Simulation summary

[r2SCAN+rVV10 on rescaled PBEsol geometries] ruthenium aluminide (RuAl) (#221), step edge parallel to [001] between (110) terraces, stepped (430) surface, 14.7 Å terraces separated by unreconstructed monolayer-high steps, edge termination favored by PBEsol at the middle of the chemical potential range, least coordinated site Al with 8 neighbors, 0.5 Al atoms per period above the bulk-plus-terrace count (remark: this method missed its lab check; the unreconstructed terrace may be unstable against steps): step formation energy per period at chemical potentials midway between the elemental limits = -309 meV, formation energy per unit length of step edge (chemical potentials centered between the pure-element bounds) = -103.6 meV/Å, ledge energy per edge period in equilibrium with a pure ruthenium reservoir = 41 meV, ledge energy per edge period in equilibrium with a pure aluminum reservoir = -659 meV
[r2SCAN+rVV10 on rescaled PBEsol geometries] nickel disilicide (NiSi2), non-close-packed step running along [11-2] on the (111) surface, fluorite structure, unreconstructed, terraces terminated by a complete Si-Ni-Si trilayer, single-layer step, from vicinal (132) with terrace width 7.6 Å, third most stable edge termination in PBEsol at mid-range chemical potentials, lowest-coordinated atom 4-fold Ni, Si deficit of 1 per period relative to bulk plus terraces (remark: this method missed its lab check): step formation energy per period at chemical potentials midway between the elemental limits = 1358 meV, formation energy per unit length of step edge (chemical potentials centered between the pure-element bounds) = 206.3 meV/Å, ledge energy per edge period in equilibrium with a pure nickel reservoir = 1087 meV, ledge energy per edge period in equilibrium with a pure silicon reservoir = 1630 meV
[RPBE on rescaled PBEsol geometries] rhodium metal (Rh) (#225), B-steps, running along a close-packed direction with triangular microfacets, on the (111) surface, no reconstruction, monolayer-high, from the (221) vicinal surface with 7.7 Å wide terraces (remark: the same calculation in r2SCAN+rVV10 missed its lab check): step energy per repeat unit along the edge = 397 meV, formation energy per unit length of step edge = 145.8 meV/Å
[RPBE on rescaled PBEsol geometries] tungsten disilicide (WSi2), step edge parallel to [1-10] between (110) terraces, C11b structure, unreconstructed, one layer high, from the vicinal (2 2 -1) surface with terraces 15.6 Å wide, lowest-energy edge termination in PBEsol at midway chemical potentials, whose least coordinated atom is Si with 5 neighbours, with 1 more Si atom per period than the crystal and its terraces would have (remark: the same calculation in r2SCAN+rVV10 missed its lab check; not converged with the slab's thickness or the k-mesh; the unreconstructed terrace may be unstable against steps): step formation energy per period at chemical potentials midway between the elemental limits = -90 meV, formation energy per unit length of step edge (chemical potentials centered between the pure-element bounds) = -19.6 meV/Å, ledge energy per edge period in equilibrium with a pure tungsten reservoir = 141 meV, ledge energy per edge period in equilibrium with a pure silicon reservoir = -321 meV
[RPBE on rescaled PBEsol geometries] Mo (Im-3m), step along [001] on the (110) surface, unreconstructed, one layer high, from the vicinal (310) surface with terraces 4.4 Å wide (remark: the same calculation in r2SCAN+rVV10 missed its lab check): step energy per repeat unit along the edge = 563 meV, formation energy per unit length of step edge = 177.4 meV/Å
[LDA on rescaled PBEsol geometries] cobalt (Co) (#194), non-close-packed step running along [1-100] on the (0001) surface, unreconstructed monatomic steps, vicinal (11-24) surface, terrace width 2.5 Å, averaged over the two alternating steps (remark: the same calculation in r2SCAN+rVV10 missed its lab check): step energy per repeat unit along the edge = 1013 meV, formation energy per unit length of step edge = 240.6 meV/Å
[LDA on rescaled PBEsol geometries] molybdenum disilicide (MoSi2), step edge parallel to [1-10] between (110) terraces, C11b structure, unreconstructed, one layer high, from the vicinal (1 1 -1) surface with terraces 7.8 Å wide, third lowest-energy edge termination in PBEsol at midway chemical potentials, whose least coordinated atom is Mo with 5 neighbours, with 1 fewer Si atom per period than the crystal and its terraces would have (remark: the same calculation in r2SCAN+rVV10 missed its lab check): step formation energy per period at chemical potentials midway between the elemental limits = 1562 meV, formation energy per unit length of step edge (chemical potentials centered between the pure-element bounds) = 347.3 meV/Å, ledge energy per edge period in equilibrium with a pure molybdenum reservoir = 1126 meV, ledge energy per edge period in equilibrium with a pure silicon reservoir = 1998 meV
[RPBE on rescaled PBEsol geometries] iridium (Ir) (#225), step edge parallel to [010] between (100) terraces, no reconstruction, monolayer-high, from the (401) vicinal surface with 7.7 Å wide terraces (remark: the same calculation in r2SCAN+rVV10 missed its lab check): step energy per repeat unit along the edge = 396 meV, formation energy per unit length of step edge = 101.8 meV/Å
[RPBE on rescaled PBEsol geometries] Ag (Fm-3m), A step (close-packed, with a square microfacet) on the (111) surface, unreconstructed, one layer high, from the vicinal (557) surface with terraces 14.1 Å wide (remark: the same calculation in r2SCAN+rVV10 missed its lab check; not converged with the slab's thickness or the k-mesh): step energy per repeat unit along the edge = 141 meV, formation energy per unit length of step edge = 47.5 meV/Å
[RPBE on rescaled PBEsol geometries] cobalt disilicide (CoSi2), B-steps, running along a close-packed direction with triangular microfacets, on the (111) surface, fluorite structure, unreconstructed, terraces terminated by a complete Si-Co-Si trilayer, single-layer step, from vicinal (553) with terrace width 14.1 Å, third most stable edge termination in PBEsol at mid-range chemical potentials, lowest-coordinated atom 4-fold Co, Si deficit of 1 per period relative to bulk plus terraces (remark: the same calculation in r2SCAN+rVV10 missed its lab check): step formation energy per period at chemical potentials midway between the elemental limits = 1162 meV, formation energy per unit length of step edge (chemical potentials centered between the pure-element bounds) = 305.3 meV/Å, ledge energy per edge period in equilibrium with a pure cobalt reservoir = 845 meV, ledge energy per edge period in equilibrium with a pure silicon reservoir = 1480 meV
[LDA on rescaled PBEsol geometries] tungsten (W) (#229), step edge parallel to [1-10] between (110) terraces, no reconstruction, monolayer-high, from the (3 3 -2) vicinal surface with 4.7 Å wide terraces (remark: the same calculation in r2SCAN+rVV10 missed its lab check): step energy per repeat unit along the edge = 1022 meV, formation energy per unit length of step edge = 230.0 meV/Å
[DFT (PBEsol)] titanium mononitride (TiN) (#225), open step along [11-2] on the N-terminated (111) surface, step of single-layer height, not reconstructed, (153) vicinal model, terrace width = 4.5 Å, energetically preferred edge termination (PBEsol, midpoint chemical potentials), lowest edge coordination number 3 at N, step excess ΔN_N = −1 per period with respect to bulk and terraces (remark: the same calculation in r2SCAN+rVV10 missed its lab check; the unreconstructed terrace may be unstable against steps): step formation energy per period at chemical potentials midway between the elemental limits = -1146 meV, formation energy per unit length of step edge (chemical potentials centered between the pure-element bounds) = -222.2 meV/Å, ledge energy per edge period in equilibrium with a pure titanium reservoir = -3089 meV, ledge energy per edge period in equilibrium with a pure nitrogen reservoir = 798 meV
[DFT (PBEsol)] ruthenium metal (Ru) (#194), step edge parallel to [-12-10] (vicinal tilt toward (0001)) between (10-11) terraces, single-height step modelled by the stepped (20-23) surface without reconstruction, terraces 10.8 Å across ending in two closely spaced planes, edge termination ranked second in stability by PBEsol, whose most undercoordinated atom is 7-coordinate Ru (remark: the same calculation in r2SCAN+rVV10 missed its lab check; depends on the convention for the terraces' area, here their perpendicular projection): step energy per repeat unit along the edge = 479 meV, formation energy per unit length of step edge = 178.3 meV/Å
[DFT (PBEsol)] NiAl (Pm-3m), step along [010] on the Al-ended (100) surface, unreconstructed, one layer high, from the vicinal (401) surface with terraces 11.4 Å wide, lowest-energy edge termination in PBEsol at midway chemical potentials, whose least coordinated atom is Al with 8 neighbours, with 0.5 fewer Al atoms per period than the crystal and its terraces would have (remark: the same calculation in r2SCAN+rVV10 missed its lab check): step formation energy per period at chemical potentials midway between the elemental limits = 23 meV, formation energy per unit length of step edge (chemical potentials centered between the pure-element bounds) = 8.1 meV/Å, ledge energy per edge period in equilibrium with a pure nickel reservoir = -317 meV, ledge energy per edge period in equilibrium with a pure aluminum reservoir = 363 meV
[LDA on rescaled PBEsol geometries] aluminum (Al) (#225), close-packed ledge of type A, with a fourfold microfacet, on (111)-oriented surfaces, no reconstruction, monolayer-high, from the (223) vicinal surface with 11.5 Å wide terraces (remark: the same calculation in r2SCAN+rVV10 missed its lab check; not converged with the slab's thickness or the k-mesh): step energy per repeat unit along the edge = 251 meV, formation energy per unit length of step edge = 88.9 meV/Å
[r2SCAN+rVV10 on rescaled PBEsol geometries] copper (Cu) (#225), non-close-packed step running along [11-2] on the (111) surface, no reconstruction, monolayer-high, from the (354) vicinal surface with 10.1 Å wide terraces (remark: this method missed its lab check): step energy per repeat unit along the edge = 634 meV, formation energy per unit length of step edge = 145.0 meV/Å